Relaxed structures from a DFT study of interstitial C near the interface of amorphous Al2O3 on amorphous InGaZn4O7

They can include metastable forms and reference structures, such as a clean host or a free molecule. Learned potentials proposed many of the starting structures, and made any amorphous part.

A periodic cell (Al52CGa11In11O155Zn44, charge +2), relaxed in r2SCAN:
274
Lattice="11 0 0 0 11 0 0 0 25.5228" pbc="T T T"
O 2.192 0.285 0.04
O 5.423 3.409 0.042
Al 3.591 1.368 0.081
Zn 3.551 4.231 0.079
Zn 0.555 1.279 0.291
Al 10.721 4.484 0.321
Zn 5.043 9.314 0.334
O 8.635 7.957 0.358
Ga 6.657 0.746 0.513
Zn 10.811 7.904 0.611
O 6.974 9.902 0.59
O 3.296 8.787 0.735
O 3.129 5.713 1.214
O 6.916 5.282 1.474
O 3.888 1.889 1.74
Zn 8.72 2.34 1.764
O 6.052 7.316 1.842
O 10.529 1.494 1.938
O 0.108 4.392 2.052
C 6.941 6.39 2.107
O 6.86 1.542 2.152
In 7.901 8.829 2.157
In 5.549 3.244 2.283
O 0.864 7.626 2.252
Zn 1.445 5.758 2.392
Zn 4.24 6.55 2.535
Zn 2.405 8.868 2.603
O 7.905 6.683 2.89
O 1.785 10.63 3.045
Zn 10.872 10.891 2.957
Ga 3.095 0.935 3.148
O 9.682 9.34 3.051
Zn 0.433 2.797 3.217
O 4.82 4.919 3.368
In 8.841 4.341 3.733
O 3.813 7.995 3.692
O 7.043 9.767 3.717
O 4.517 0.021 3.847
Zn 10.631 7.719 3.805
O 2.23 2.401 3.913
Zn 6.393 0.763 3.964
O 5.565 2.592 4.394
O 2.009 5.514 4.368
Zn 5.366 8.987 4.475
Ga 8.735 10.073 4.738
In 3.401 3.864 4.798
O 9.871 6.141 4.787
O 10.362 0.141 4.902
O 10.39 3.254 4.876
Zn 5.754 5.742 4.926
O 0.957 8.334 5.099
Zn 2.648 7.312 5.158
O 7.566 4.955 5.367
O 7.764 0.497 5.466
O 6.437 7.398 5.541
Zn 1.019 10.271 5.48
Zn 4.343 0.486 5.742
In 0.429 4.902 5.697
O 9.056 8.556 5.707
Ga 8.215 6.805 5.848
Zn 9.539 1.642 5.994
O 2.508 0.247 6.247
O 4.673 4.683 6.164
O 5.17 9.766 6.236
In 6.477 3.237 6.27
O 1.92 3.647 6.654
O 3.356 7.753 6.886
In 10.739 7.994 6.874
O 5.426 1.468 7.05
Zn 1.601 1.714 7.003
Zn 6.705 10.84 6.994
O 8.249 2.486 7.222
Zn 5.476 8.159 7.268
O 0.628 6.157 7.418
O 0.823 9.584 7.54
Zn 2.91 9.601 7.491
O 10.805 1.54 7.631
O 8.866 6.936 7.704
Zn 4.709 5.118 8.053
Zn 2.418 6.797 8.24
O 6.25 4.016 8.289
Ga 2.007 3.866 8.529
O 6.82 9.584 8.45
Zn 4.286 1.229 8.608
Zn 9.765 2.898 8.583
O 5.657 6.753 8.554
Zn 0.105 10.942 8.713
O 2.616 2.163 8.914
Zn 7.071 2.356 8.856
Zn 7.307 5.609 8.913
Zn 10.265 5.716 8.953
O 3.915 10.34 8.974
O 3.134 5.151 9.175
In 8.406 8.513 9.256
O 0.423 4.036 9.415
O 8.808 4.488 9.366
O 9.574 10.176 9.717
O 2.338 7.795 9.826
O 5.748 1.392 9.958
O 8.637 2.055 10.122
Zn 5.722 10.225 10.086
O 10.427 7.193 10.205
O 1.212 0.011 10.315
Zn 5.545 7.289 10.411
O 7.548 7.055 10.451
In 2.876 9.631 10.728
Ga 8.589 0.378 10.853
In 2.202 1.731 11.005
Ga 1.071 7.297 11.029
Ga 8.456 3.694 11.136
Zn 3.475 5.119 11.245
O 4.782 8.838 11.267
O 7.227 10.305 11.327
Ga 5.451 2.473 11.404
O 6.632 3.91 11.354
Zn 0.437 4.407 11.382
Zn 10.83 10.038 11.45
O 3.754 3.204 11.577
O 3.534 0.337 11.831
O 9.64 4.966 11.84
Zn 8.999 6.933 11.759
O 4.95 6.14 11.944
O 1.701 5.802 12.025
O 1.202 8.82 12.052
O 0.745 2.672 12.163
O 9.766 0.416 12.255
O 9.401 8.628 12.65
Zn 6.474 5.308 12.767
O 8.473 2.67 12.902
Zn 4.728 7.827 12.988
Zn 7.751 9.56 13.029
O 5.672 1.614 13.137
Ga 10.201 2 13.148
Al 4.149 0.537 13.439
O 7.999 6.209 13.624
Zn 0.009 8.576 13.685
Zn 9.666 5.275 13.795
O 3.001 7.526 13.87
Zn 4.311 3.282 13.999
Al 1.985 6.078 13.992
Ga 7.118 2.438 14.114
Zn 1.598 2.686 14.136
O 6.319 8.273 14.128
O 2.735 4.448 14.207
O 0.202 6.663 14.212
O 3.225 1.673 14.316
O 6.177 4.077 14.331
O 4.216 9.969 14.329
O 0.235 1.25 14.42
O 10.542 3.724 14.368
O 7.199 10.578 14.613
O 1.225 9.601 14.844
Al 2.85 8.909 14.933
Al 7.566 7.286 14.974
Al 5.765 9.715 15.242
Al 0.358 10.984 15.54
O 7.771 1.862 15.764
O 9.02 7.833 15.837
Al 8.109 0.157 15.965
O 4.375 5.73 16.017
O 1.807 6.005 15.965
Al 0.167 6.692 16.035
O 9.705 10.423 15.964
Al 10.744 3.775 16.085
Al 2.965 4.465 16.105
Al 5.88 4.748 16.053
O 1.488 3.27 16.239
O 4.58 3.263 16.157
O 6.909 6.326 16.299
O 5.304 0.15 16.53
O 10.059 5.41 16.56
O 3.178 8.404 16.588
O 6.258 8.843 16.717
O 7.346 4.11 16.992
Al 9.722 8.956 16.958
O 0.896 0.496 17.057
Al 4.812 1.775 17.077
O 0.307 8.16 17.067
O 9.847 2.832 17.198
Al 3.527 6.513 17.413
Al 1.588 1.978 17.461
Al 7.944 2.512 17.509
Al 8.453 5.404 17.467
O 7.694 10.95 17.711
Al 6.422 7.451 17.845
Al 1.893 8.626 17.796
O 3.249 1.534 17.921
O 3.064 4.75 17.893
Al 6.025 10.204 17.938
O 6.13 2.292 18.23
O 5.018 6.573 18.498
O 7.784 6.604 18.631
O 2.416 7.201 18.635
O 9.441 9.374 18.671
O 2.124 9.999 18.832
O 1.06 2.899 18.887
O 8.794 1.846 19.047
Al 10.163 3.045 19.035
O 9.121 4.52 19.028
O 6.025 8.824 19.136
Al 8.89 0.085 19.2
Al 3.231 0.308 19.199
O 4.984 0.063 19.26
Al 2.437 4.108 19.352
Al 5.677 3.128 19.7
O 1.184 5.249 20.04
Al 9.925 8.388 20.046
O 3.87 3.161 20.06
O 6.429 4.699 20.093
Al 8.199 5.548 20.133
Al 5.2 5.97 20.151
O 0.662 8.354 20.189
O 10.615 0.168 20.319
Al 2.02 6.931 20.331
Al 1.129 10.075 20.415
O 9.435 6.815 20.516
O 7.704 10.907 20.548
Al 5.029 8.69 20.597
Al 6.027 0.379 20.692
O 3.593 5.681 20.74
O 2.405 0.369 20.787
O 10.494 3.021 20.913
O 3.29 8.389 20.99
O 5.781 2.054 21.111
O 5.834 7.221 21.324
Al 0.596 4.32 21.371
Al 10.715 1.412 21.629
O 9.188 9.028 21.56
O 5.329 10.062 21.652
Al 4.12 2.645 21.803
O 2.188 3.705 22.053
O 8.33 5.466 22.061
O 1.78 6.646 22.155
Al 8.997 7.235 22.206
Al 8.386 10.53 22.172
O 0.945 9.936 22.396
O 9.237 1.138 22.543
Al 3.228 5.329 22.51
Al 2.324 0.28 22.577
Al 2.806 8.164 22.705
O 3.922 1.153 22.784
O 4.636 4.061 22.791
O 1.037 1.554 22.877
O 10.83 4.734 22.916
O 6.871 0.306 23.176
Al 9.048 4.326 23.152
Al 5.867 7.23 23.164
O 7.522 3.284 23.348
O 4.071 6.938 23.325
O 10.405 7.483 23.279
Al 5.069 10.674 23.331
O 7.706 7.585 23.43
Al 10.646 9.257 23.497
O 3.253 9.855 23.511
Al 7.972 1.615 23.672
Al 1.56 3.192 23.736
Al 0.774 6.346 23.713
O 8.982 9.925 23.831
Al 5.961 4.023 23.97
O 2.246 5.103 24.102
O 5.823 8.913 24.077
O 6.177 5.754 24.209
O 1.841 7.899 24.249
Al 7.685 9.028 24.593
O 2.908 2.682 24.746
O 0.319 3.045 25.035
O 9.121 4.541 24.963
Al 2.11 9.558 25.066
O 5.015 0.362 25.161
In 7.933 6.147 25.187
Zn 3.171 6.863 25.213
O 0.282 9.573 25.178
O 8.17 1.556 25.408
O 0.183 6.117 25.425

A periodic cell (Al52CGa11In11O155Zn44, charge +3, net moment 1 μB), relaxed in r2SCAN:
274
Lattice="11 0 0 0 11 0 0 0 25.5228" pbc="T T T"
Al 3.564 1.359 0.018
O 5.459 3.492 0.093
Zn 3.548 4.197 0.14
Zn 0.561 1.271 0.18
Zn 5.002 9.305 0.24
Al 10.653 4.514 0.312
O 8.679 8.004 0.336
Ga 6.624 0.697 0.403
O 6.929 9.85 0.548
Zn 10.819 7.913 0.584
O 3.288 8.769 0.698
O 3.119 5.7 1.25
Zn 8.797 1.978 1.567
O 3.885 1.917 1.657
O 6.27 6.835 1.679
O 10.602 1.397 1.891
O 6.899 1.466 2.034
O 10.969 4.449 2.05
In 7.929 8.842 2.124
O 7.301 4.904 2.198
O 0.884 7.655 2.228
In 5.592 3.151 2.32
C 7.203 6.18 2.323
Zn 1.399 5.755 2.374
Zn 4.345 6.402 2.55
Zn 2.48 8.839 2.564
O 8.074 6.825 2.982
Zn 0.041 10.848 2.991
Ga 3.07 1.12 3.138
O 9.697 9.375 3.078
O 1.98 10.643 3.051
Zn 0.29 2.852 3.155
O 4.738 4.731 3.464
O 3.935 7.946 3.619
O 6.999 9.808 3.641
O 2.083 2.535 3.811
Zn 10.685 7.728 3.779
In 8.549 4.026 3.939
Zn 6.583 0.82 3.989
O 4.627 1.121 4.089
O 6.787 2.858 4.218
O 1.919 5.601 4.388
Zn 5.535 8.801 4.497
Ga 8.812 10.082 4.724
O 10.427 0.184 4.874
O 10.292 3.282 4.866
In 3.183 3.937 4.858
Zn 5.741 5.616 5.017
O 9.96 6.4 5.057
Zn 2.672 7.398 5.122
O 1.002 8.421 5.051
O 7.849 0.455 5.501
O 7.627 5.061 5.511
O 6.376 7.331 5.542
Zn 1.007 10.299 5.574
In 0.328 4.937 5.731
Zn 4.329 0.457 5.85
Ga 8.195 6.873 5.921
O 8.934 8.68 5.861
Zn 9.567 1.584 6.066
O 5.24 9.782 6.106
O 4.678 4.452 6.171
O 2.506 0.233 6.319
In 6.564 3.202 6.356
O 1.831 3.656 6.646
In 10.715 7.933 6.79
O 3.357 7.794 6.873
Zn 6.762 10.802 6.995
O 5.521 1.45 7.078
Zn 1.629 1.697 7.11
O 8.313 2.466 7.287
Zn 5.414 8.225 7.312
O 0.642 6.152 7.473
O 0.754 9.541 7.541
Zn 2.787 9.579 7.602
O 10.82 1.514 7.664
O 8.834 6.95 7.762
Zn 4.736 5.073 8.065
Zn 2.428 6.804 8.231
O 6.293 4.02 8.326
Ga 1.998 3.898 8.532
O 5.636 6.745 8.525
O 6.765 9.551 8.451
Zn 4.325 1.236 8.621
Zn 9.806 2.894 8.643
Zn 0.067 10.901 8.734
O 2.648 2.192 8.884
Zn 7.105 2.359 8.922
Zn 7.336 5.639 8.923
Zn 10.269 5.729 8.995
O 3.915 10.346 8.96
O 3.146 5.167 9.151
In 8.396 8.526 9.263
O 0.433 4.019 9.443
O 8.822 4.492 9.389
O 9.545 10.186 9.741
O 2.323 7.839 9.794
O 5.758 1.389 9.98
Zn 5.722 10.229 10.113
O 8.661 2.061 10.161
O 10.426 7.207 10.232
O 1.216 0.016 10.302
Zn 5.534 7.278 10.394
O 7.535 7.066 10.458
In 2.881 9.645 10.751
Ga 8.588 0.388 10.899
In 2.195 1.743 10.992
Ga 1.08 7.316 11.022
Ga 8.46 3.709 11.163
Zn 3.475 5.12 11.258
O 4.779 8.834 11.255
O 7.225 10.307 11.344
Ga 5.443 2.483 11.417
O 6.63 3.913 11.359
Zn 0.441 4.42 11.415
O 3.742 3.207 11.536
Zn 10.832 10.042 11.47
O 3.54 0.357 11.822
Zn 8.995 6.944 11.766
O 9.645 4.981 11.855
O 4.949 6.145 11.936
O 1.713 5.819 12.014
O 1.218 8.833 12.054
O 0.749 2.676 12.165
O 9.781 0.42 12.281
O 9.413 8.64 12.648
Zn 6.471 5.317 12.768
O 8.472 2.672 12.907
Zn 4.731 7.829 12.983
Zn 7.755 9.547 13.039
O 5.666 1.627 13.141
Ga 10.205 2.016 13.164
Al 4.149 0.545 13.437
O 7.993 6.22 13.621
Zn 0.013 8.579 13.693
Zn 9.664 5.296 13.808
O 3.007 7.533 13.865
Zn 4.319 3.281 14.031
Al 1.995 6.086 13.995
Ga 7.118 2.447 14.117
Zn 1.606 2.695 14.132
O 6.317 8.277 14.117
O 2.74 4.453 14.202
O 0.213 6.667 14.213
O 3.226 1.676 14.319
O 6.179 4.087 14.332
O 4.217 9.973 14.31
O 0.243 1.271 14.435
O 10.539 3.736 14.36
O 7.196 10.584 14.602
O 1.229 9.612 14.84
Al 2.853 8.918 14.925
Al 7.558 7.292 14.974
Al 5.762 9.722 15.229
Al 0.36 10.992 15.54
O 7.77 1.867 15.76
O 9.015 7.838 15.822
O 9.706 10.428 15.947
Al 8.111 0.162 15.95
O 4.377 5.732 16.016
O 1.819 6.011 15.969
Al 0.176 6.69 16.035
Al 10.74 3.778 16.077
Al 2.965 4.467 16.109
Al 5.879 4.752 16.054
O 1.485 3.281 16.235
O 4.579 3.266 16.157
O 6.913 6.329 16.303
O 5.297 0.153 16.509
O 10.056 5.415 16.554
O 3.182 8.413 16.58
O 6.251 8.841 16.701
Al 9.72 8.96 16.936
O 7.339 4.112 16.989
O 0.886 0.498 17.064
Al 4.805 1.772 17.071
O 0.305 8.164 17.053
O 9.845 2.833 17.187
Al 3.52 6.518 17.404
Al 1.576 1.986 17.453
Al 7.942 2.516 17.502
Al 8.444 5.412 17.456
O 7.688 10.945 17.69
Al 6.418 7.457 17.84
Al 1.891 8.631 17.778
O 3.237 1.543 17.91
O 3.069 4.75 17.897
Al 6.016 10.204 17.913
O 6.125 2.288 18.225
O 5.01 6.584 18.496
O 7.783 6.614 18.635
O 2.404 7.205 18.621
O 9.435 9.362 18.649
O 2.113 9.996 18.825
O 1.052 2.901 18.884
O 8.793 1.841 19.032
Al 10.157 3.046 19.02
O 9.103 4.512 19.014
O 6.018 8.832 19.118
O 4.963 0.07 19.222
Al 8.884 0.078 19.168
Al 3.21 0.314 19.184
Al 2.427 4.11 19.352
Al 5.666 3.125 19.689
O 1.167 5.256 20.024
Al 9.906 8.348 20.008
O 3.859 3.154 20.068
O 6.415 4.694 20.085
Al 8.187 5.538 20.12
Al 5.184 5.962 20.139
O 0.642 8.352 20.183
O 10.596 0.164 20.303
Al 1.997 6.933 20.312
Al 1.103 10.075 20.39
O 9.468 6.763 20.515
O 7.684 10.901 20.504
Al 6.012 0.375 20.643
Al 5.005 8.681 20.561
O 3.58 5.669 20.735
O 2.376 0.376 20.773
O 10.48 3.034 20.901
O 3.271 8.373 20.972
O 5.777 2.044 21.105
O 5.816 7.22 21.309
Al 0.56 4.347 21.359
O 9.124 8.987 21.502
Al 10.703 1.422 21.6
O 5.289 10.069 21.598
Al 4.129 2.64 21.799
O 2.149 3.73 22.055
O 8.277 5.482 22.062
O 1.756 6.64 22.142
Al 8.382 10.512 22.106
Al 8.981 7.233 22.183
O 0.916 9.948 22.386
O 9.205 1.134 22.473
Al 3.204 5.321 22.5
Al 2.289 0.286 22.558
Al 2.793 8.148 22.683
O 3.892 1.155 22.78
O 4.623 4.055 22.806
O 1.003 1.564 22.886
O 10.787 4.747 22.919
O 6.842 0.282 23.133
Al 5.84 7.231 23.138
Al 9.002 4.361 23.164
O 4.051 6.925 23.315
O 10.381 7.493 23.269
Al 5.034 10.665 23.266
O 7.496 3.295 23.353
O 7.689 7.583 23.428
Al 10.642 9.261 23.488
O 3.235 9.842 23.477
Al 7.931 1.61 23.567
Al 1.529 3.229 23.73
Al 0.748 6.351 23.693
O 8.978 9.927 23.774
Al 5.945 4.046 23.989
O 5.801 8.921 24.012
O 2.223 5.116 24.107
O 6.145 5.78 24.249
O 1.821 7.895 24.232
Al 7.671 9.054 24.534
O 2.881 2.702 24.736
O 0.271 3.073 25.034
O 9.04 4.606 24.987
Al 2.1 9.545 25.027
O 4.984 0.352 25.102
In 7.883 6.24 25.196
Zn 3.119 6.807 25.198
O 0.273 9.588 25.165
O 8.172 1.446 25.289
O 0.174 6.126 25.414
O 2.188 0.271 25.511

A periodic cell (Al52CGa11In11O155Zn44, charge +3, net moment 1 μB), relaxed in r2SCAN:
274
Lattice="11 0 0 0 11 0 0 0 25.5228" pbc="T T T"
O 2.215 0.271 0.025
O 5.404 3.419 0.039
Al 3.596 1.377 0.052
Zn 3.527 4.237 0.081
Zn 0.611 1.281 0.248
Al 10.657 4.506 0.346
Zn 5.008 9.33 0.293
O 8.622 7.959 0.352
Ga 6.62 0.731 0.495
Zn 10.799 7.923 0.606
O 6.937 9.886 0.597
O 3.286 8.765 0.718
O 3.08 5.706 1.235
Zn 8.805 2.042 1.581
O 7.078 5.097 1.618
O 3.946 1.863 1.715
O 6.163 7.143 1.838
O 10.591 1.496 1.933
O 6.951 1.58 2.11
O 10.879 4.455 2.132
C 7.065 6.256 2.156
In 7.879 8.794 2.153
In 5.565 3.26 2.266
O 0.843 7.648 2.256
Zn 1.389 5.774 2.401
Zn 4.253 6.537 2.515
Zn 2.416 8.865 2.585
O 8.042 6.631 2.897
O 9.665 9.375 3.02
O 1.824 10.644 2.979
Zn 10.925 10.866 2.96
Ga 3.123 0.943 3.124
Zn 0.446 2.8 3.232
O 4.811 4.92 3.371
O 3.84 7.999 3.66
O 7.039 9.771 3.696
In 8.996 4.556 3.786
Zn 10.643 7.794 3.83
O 4.543 0.057 3.853
O 2.257 2.437 3.851
Zn 6.422 0.784 3.954
O 5.686 2.618 4.343
O 1.998 5.533 4.354
Zn 5.364 9.009 4.479
Ga 8.741 10.093 4.712
In 3.391 3.897 4.791
O 10.375 0.173 4.875
O 10.393 3.298 4.851
Zn 5.753 5.762 4.926
O 9.948 6.202 4.858
Zn 2.661 7.351 5.143
O 0.979 8.377 5.111
O 7.591 5.01 5.33
O 7.778 0.501 5.457
O 6.433 7.422 5.536
Zn 0.998 10.304 5.539
Zn 4.35 0.5 5.749
In 0.472 4.925 5.748
O 9.086 8.577 5.67
Ga 8.203 6.869 5.894
Zn 9.546 1.642 6
O 4.694 4.674 6.148
O 2.516 0.27 6.239
In 6.514 3.253 6.247
O 5.175 9.784 6.233
O 1.943 3.658 6.654
O 3.367 7.769 6.874
In 10.745 8.007 6.897
O 5.442 1.493 7.029
Zn 6.714 10.857 6.994
Zn 1.636 1.718 7.06
O 8.274 2.51 7.205
Zn 5.485 8.193 7.291
O 0.648 6.18 7.449
O 0.825 9.613 7.54
Zn 2.918 9.614 7.493
O 10.817 1.556 7.62
O 8.875 6.992 7.711
Zn 4.73 5.123 8.044
Zn 2.451 6.816 8.246
O 6.283 4.039 8.259
O 6.823 9.589 8.436
Ga 2.029 3.887 8.543
O 5.663 6.765 8.549
Zn 4.314 1.247 8.605
Zn 9.787 2.915 8.588
Zn 0.113 10.966 8.727
O 2.635 2.177 8.907
Zn 7.091 2.388 8.853
Zn 7.316 5.628 8.935
Zn 10.278 5.733 8.983
O 3.922 10.36 8.965
O 3.161 5.169 9.17
In 8.4 8.553 9.315
O 0.44 4.045 9.416
O 8.823 4.502 9.358
O 9.59 10.206 9.715
O 2.331 7.823 9.818
O 5.772 1.406 9.95
O 8.648 2.072 10.114
Zn 5.721 10.238 10.085
O 10.425 7.221 10.211
O 1.222 0.034 10.32
Zn 5.544 7.295 10.412
O 7.549 7.056 10.458
In 2.881 9.648 10.729
Ga 8.597 0.397 10.852
In 2.213 1.747 11.014
Ga 1.073 7.319 11.031
Ga 8.463 3.705 11.14
O 6.636 3.929 11.332
Zn 3.479 5.133 11.257
O 4.785 8.849 11.259
O 7.265 10.262 11.281
Ga 5.459 2.486 11.4
Zn 0.448 4.416 11.394
Zn 10.841 10.065 11.47
O 3.761 3.217 11.559
O 3.559 0.352 11.814
O 9.649 4.977 11.836
Zn 9.001 6.939 11.774
O 4.954 6.152 11.943
O 1.706 5.818 12.017
O 1.211 8.84 12.054
O 0.747 2.68 12.164
O 9.759 0.432 12.262
O 9.409 8.64 12.646
Zn 6.476 5.314 12.764
O 8.467 2.681 12.891
Zn 4.728 7.839 12.987
Zn 7.756 9.566 13.024
O 5.683 1.617 13.121
Ga 10.199 2.017 13.157
Al 4.162 0.541 13.429
O 8.001 6.215 13.617
Zn 0.011 8.578 13.688
Zn 9.668 5.28 13.797
O 3.002 7.532 13.867
Zn 4.311 3.29 14.002
Al 1.987 6.086 13.997
Ga 7.118 2.445 14.11
Zn 1.6 2.683 14.139
O 6.323 8.277 14.118
O 2.728 4.451 14.202
O 0.202 6.663 14.209
O 3.232 1.678 14.298
O 6.173 4.082 14.324
O 4.217 9.972 14.316
O 0.239 1.25 14.416
O 10.525 3.718 14.366
O 7.194 10.586 14.599
O 1.223 9.602 14.844
Al 2.85 8.915 14.93
Al 7.565 7.288 14.971
Al 5.764 9.718 15.233
Al 0.352 10.983 15.538
O 7.766 1.866 15.758
O 9.022 7.829 15.832
Al 8.104 0.161 15.955
Al 5.873 4.749 16.049
O 4.37 5.731 16.013
O 1.807 6.012 15.965
Al 0.162 6.693 16.035
O 9.698 10.422 15.956
Al 10.732 3.771 16.083
Al 2.959 4.465 16.101
O 1.478 3.271 16.235
O 4.573 3.263 16.151
O 6.907 6.326 16.293
O 5.296 0.152 16.519
O 10.053 5.408 16.555
O 3.177 8.41 16.587
O 6.259 8.844 16.707
O 7.336 4.109 16.989
Al 9.716 8.956 16.951
O 0.887 0.49 17.058
Al 4.802 1.774 17.072
O 0.302 8.162 17.066
O 9.838 2.825 17.196
Al 3.515 6.516 17.404
Al 1.574 1.976 17.455
Al 7.931 2.51 17.507
Al 8.443 5.406 17.457
O 7.685 10.954 17.7
Al 6.411 7.45 17.837
Al 1.889 8.63 17.79
O 3.236 1.54 17.916
O 3.057 4.75 17.888
Al 6.014 10.204 17.925
O 6.118 2.293 18.229
O 5.007 6.571 18.494
O 7.771 6.602 18.628
O 2.405 7.201 18.63
O 9.43 9.369 18.666
O 2.118 9.998 18.837
O 1.046 2.895 18.884
O 8.78 1.845 19.05
Al 10.149 3.043 19.029
O 9.112 4.519 19.023
O 6.007 8.824 19.124
O 4.97 0.067 19.244
Al 8.877 0.082 19.185
Al 3.217 0.316 19.197
Al 2.421 4.101 19.336
Al 5.661 3.125 19.699
O 1.177 5.242 20.04
Al 9.917 8.379 20.035
O 3.853 3.164 20.06
O 6.418 4.694 20.099
Al 8.185 5.543 20.122
Al 5.188 5.965 20.144
O 0.651 8.351 20.194
O 10.604 0.164 20.313
Al 2.009 6.928 20.325
Al 1.116 10.075 20.408
O 9.419 6.809 20.515
O 7.687 10.884 20.53
Al 5.004 8.682 20.577
Al 6.013 0.373 20.674
O 3.584 5.685 20.744
O 2.383 0.382 20.789
O 10.48 3.022 20.913
O 3.268 8.379 20.986
O 5.757 2.045 21.113
O 5.818 7.22 21.321
Al 0.592 4.311 21.368
Al 10.699 1.41 21.619
O 9.2 9.019 21.567
O 5.288 10.062 21.625
Al 4.091 2.648 21.802
O 2.182 3.699 22.064
O 8.33 5.459 22.071
Al 8.373 10.513 22.148
O 1.759 6.635 22.157
Al 8.987 7.226 22.202
O 0.926 9.943 22.398
O 9.208 1.131 22.51
Al 3.214 5.327 22.505
Al 2.293 0.289 22.578
Al 2.788 8.156 22.697
O 3.892 1.16 22.8
O 4.621 4.063 22.796
O 0.997 1.564 22.904
O 10.839 4.688 22.943
O 6.838 0.29 23.132
Al 9.041 4.309 23.148
Al 5.844 7.232 23.155
O 7.499 3.286 23.348
O 4.053 6.934 23.328
O 10.383 7.467 23.298
Al 5.04 10.671 23.295
O 7.688 7.579 23.424
Al 10.62 9.255 23.48
O 3.237 9.846 23.501
Al 7.923 1.603 23.601
Al 1.517 3.227 23.747
Al 0.766 6.345 23.723
O 8.957 9.924 23.822
Al 5.942 4.032 23.969
O 2.234 5.109 24.109
O 5.809 8.915 24.059
O 6.146 5.764 24.246
O 1.821 7.892 24.247
Al 7.66 9.032 24.58
O 2.86 2.69 24.767
O 9.089 4.54 24.963
Al 2.097 9.549 25.047
O 5.007 0.361 25.132
O 0.311 3.072 25.106
In 7.922 6.165 25.16
Zn 3.151 6.851 25.213
O 0.268 9.584 25.166
O 8.149 1.474 25.328
O 0.177 6.115 25.45
